- MoH2Cp2* → MoH2(Cp)* + (Cp)* on Mo(110) precovered with 11.4 O per nm², cell cross-section 1.75 nm^2: optB88-vdW//rev-vdW-DF2 (remark: the same calculation in rev-vdW-DF2 missed its lab check on clean surfaces' barriers; the layer has a lower arrangement that the search missed; the barrier may be far too high, as the path may not begin at the reactant's lowest pose; the saddle has no imaginary mode on a rigid slab; the layer rearranges into a higher form than its reference, and a lower one may exist; the clean surface was searched harder than the layer) energy of the transition state less that on the clean surface, both relative to the gas 2.74 eV
- the reaction CH3OH* → CH3* + OH* on Ir(211) precovered with 1.6 hfac per nm², 1.82 nm² cell, hfac: hexafluoroacetylacetonate: r2SCAN+rVV10//rev-vdW-DF2 (remark: the same calculation in rev-vdW-DF2 missed its lab check on clean surfaces' barriers; the clean surface's cell may differ in width) energy of the transition state less that on the clean surface, both relative to the gas -0.50 eV